Calculated properties

With PBE, we obtain for GeN₂Zn in R3m an E_f of 0.02 eV per atom.

Calculations on GaGeScSe₄ in I-4m2 with PET-OMat-S (machine-learned potential) yield an E_f of -0.69 eV per atom.

Calculations on MoS₄Ti in P-6m2 with PBE (remark: doubtful: it includes the strain energy of another functional's geometry) yield an E_f of -1.00 eV per atom.

Calculations on Ni3Sn3Sb in Cm with vdW-DF2 yield an E_f of 0.06 eV per atom.

Calculations on W2MoReSe8 in Pm with optB88-vdW (remark: doubtful: it includes the strain energy of another functional's geometry) yield an E_f of -0.44 eV per atom.

With PBEsol, we obtain for N₄Ti₂VZr in C2/m an E_f of -1.69 eV per atom.

Calculations on AlAsN₂ in P3m1 with PET-OMat-S+D3(BJ) (machine-learned potential) yield an E_f of -0.29 eV per atom.

With PET-OMat-S+D3(BJ) (machine-learned potential), we obtain for InScB2S6 in R-3 an E_f of -0.86 eV per atom.

Calculations on Pb5S2Se2Te in I4mm with PET-MAD-S 1.6 (machine-learned potential) yield an E_f of -0.63 eV per atom.

Calculations on HfO₉Pb₃Ti₂ in Cmmm with LDA yield an E_f of -2.74 eV per atom.

With LDA, we obtain for AsGa₄P₂Sb in Cm an E_f of -0.30 eV per atom.

With PBEsol, we obtain for WC-type NTa an E_f of -1.36 eV per atom. Measurements on NTa (phase not stated) find a formation enthalpy of -252.3 kJ/mol (298 K).

Calculations on GeP₄Si₂Sn in I-4 with PBE yield an E_f of 0.07 eV per atom.

With AM05, we obtain for O₆PbSrZr₂ in I-42m (remark: doubtful: it includes the strain energy of another functional's geometry) an E_f of -3.04 eV per atom.

With PBEsol, we obtain for Os₂RbSe₆ in Fd-3m an E_f of 0.00 eV per atom.

Calculations on GaRhZr₂ in Pmmm with PBE (remark: doubtful: it includes the strain energy of another functional's geometry) yield an E_f of -0.59 eV per atom.

With PBEsol, we obtain for CsS₆Te₂ in R-3m an E_f of 0.00 eV per atom.

With PBEsol, we obtain for O₆TiZr₂ in P-3m1 (remark: doubtful: it includes the strain energy of another functional's geometry) an E_f of -3.29 eV per atom.

Calculations on MoReS₄ in P-6m2 with MACE-MPA-0 (machine-learned potential) (remark: doubtful: it includes the strain energy of another functional's geometry) yield an E_f of -0.59 eV per atom.

With rev-vdW-DF2, we obtain for S₄Se₄Sn₃Zr in P-3m1 an E_f of -0.71 eV per atom.

With PBE, we obtain for Nb₂Pd₃S₈ in Pbam an E_f of -0.73 eV per atom.

With PBEsol, we obtain for W3MoS2Te6 in Pm (remark: doubtful: it includes the strain energy of another functional's geometry) an E_f of -0.27 eV per atom.

With PET-OMat-S (machine-learned potential), we obtain for Pb₇S₅Te₂ in C2/m an E_f of -0.49 eV per atom.

With PBE+D3(BJ), we obtain for Bi₂Cd₃Cl₈S₂ in C2/m an E_f of -0.97 eV per atom.